crystal, system, theory, remark, "segregation energy at the most stable site, relative to a substitutional site in bulk NiAl (negative = favorable segregation) [eV]"
Ag substituting for Ni at the Σ3 (112)[1-10] symmetric tilt grain boundary in CsCl-type NiAl, one solute atom per 0.80 nm², RPBE, not checked against measurements, -0.30